Simulation summary

Formula  Space group  System  lab value  Theory  Result
Ni2MnCo2Fe5  P4/mmm  -2% uniaxial strain along [100]  -  CHGNet 0.3.0 (machine-learned potential)  energy relative to the unstrained cell -0.832 meV/atom; uniaxial stress, positive in tension 1.122 GPa
AlInScN3  P3m1  -1.5% biaxial strain in the (10-10) plane  -  LDA  mean electron effective mass 0.52 m_e
Na3HfF8  Cmcm  -4.5% biaxial strain in the (010) plane, other dimensions held  -  PBE  energy relative to the unstrained cell 18.29 meV/atom; mean in-plane stress, positive in tension -3.912 GPa
nickel  -  -  saturation moment per atom = 0.606 μB (extrapolated to 0 K)  r2SCAN  net magnetic moment 0.7 μB/atom
LuInN2  P3m1  -  -  PET-OMAD-S (machine-learned potential)  volume 16 Å³/atom
SiGe3C4  P-43m  +2% uniaxial strain along [001], other dimensions held  -  AM05  hole mass (harmonic mean over directions) 0.466 m_e
FeTm4S6Se  Cm  -  -  PBE  volume 21 Å³/atom
Nb2TaSrC6  Cm  -3.6% biaxial strain in the (010) plane  -  PET-MAD-S 1.6 (machine-learned potential)  volume 12 Å³/atom
SnGeHfSiO8  Imm2  -  -  PBEsol  lowest optical phonon at the zone centre (negative if imaginary) 50.61 cm⁻¹
Ge2In2STe4  Cm  at 2 GPa  -  r2SCAN+rVV10  density of states within about 0.2 eV of the Fermi level 0.170 states/eV per atom
CrVAs2Cl2  P-6m2  +1% uniaxial strain along [11-20], other dimensions held  -  LDA  theoretical band gap 0.0 eV
TaPtS4  P2/m  -  -  LDA  volume 18 Å³/atom
TiSiC2  P63mc  -  -  PBEsol  mean electron effective mass 0.65 m_e
Bi2Sb2Se3Te3  Cm  +2.25% shear strain between [001] and [010]  -  PBE+D3(BJ)  energy relative to the unstrained cell 1.348 meV/atom; shear stress 0.631 GPa
CdHgCs4Te2  R-3m  +2% biaxial strain in the (0001) plane  -  HSE06@PBE  theoretical smallest direct gap 2.372 eV
NiCoOsSi6  P3m1  -  -  MACE-MPA-0 (machine-learned potential)  lowest optical phonon at the zone centre (negative if imaginary) 65.96 cm⁻¹